Calculated properties

wurtzite GaN with Li on 12.5% of the cation sites and Si on 25% of the cation sites, stress-free, one quasi-random Ga30Si12Li6N48 cell, single domain; DFT-HSE06 (remark: not checked against measurements); elastic stiffness coefficient c11 (Voigt notation): 342 GPa; elastic stiffness coefficient c12 (Voigt notation): 117 GPa; elastic stiffness coefficient c13 (Voigt notation): 89 GPa; elastic stiffness coefficient c33 (Voigt notation): 372 GPa; elastic stiffness coefficient c44 (Voigt notation): 99 GPa
Pca2₁ Hf0.5Zr0.5O2 with 6.25% Ti on the cation sites, stress-free, one quasi-random Hf15Zr15Ti2O64 cell, single domain, axis 1 the long one and 3 along the polarization as counted from fluorite; r2SCAN+rVV10 (remark: not checked against measurements); elastic stiffness coefficient c11 (Voigt notation): 348 GPa; elastic stiffness coefficient c22 (Voigt notation): 391 GPa; elastic stiffness coefficient c33 (Voigt notation): 381 GPa; elastic stiffness coefficient c23 (Voigt notation): 120 GPa; elastic stiffness coefficient c13 (Voigt notation): 92 GPa; elastic stiffness coefficient c12 (Voigt notation): 128 GPa